First-principles data

HSE06 (relaxed in HSE06) + transition-state theory with r2SCAN prefactors run on F interstitial defect in amorphous InGaZnO4, cooling rate = 3 K/ps, mean over sites (remark: a learned potential made the glass; not checked against measurements; a lower hop is often missed; one hop doesn't show how mobile it is) finished: log10 k_hop for F relocating by its lowest-barrier hop, k in s⁻¹, q = -1, 100 °C = 0.1, log10 k_hop for F relocating by its lowest-barrier hop, k in s⁻¹, q = -1, 250 °C = 3.8, log10 k_hop for F relocating by its lowest-barrier hop, k in s⁻¹, q = -1, 400 °C = 5.8